First-principles data

When the (11-20) surface of CaCuP (space group P63/mmc) (4.0 Å film) is calculated with GGA-PBEsol, the E_vac − E_VBM is 3.8 eV.
When a (010)-oriented surface of TiCoLi2O4 (space group C2/m) (5.9 Å thick layer) is calculated with GGA-PBE, the E_vac − E_VBM is 4.7 eV.
When a two-dimensional structure of Sn2ZrSe6 (space group C2/m) (1L) is calculated with HSE03, the E_vac − E_VBM is 6.3 eV.
We ran HSE06@PBE on a (001)-oriented surface of rutile HfO2 (8.1 Å thick layer) and found that its E_vac − E_VBM is 6.5 eV.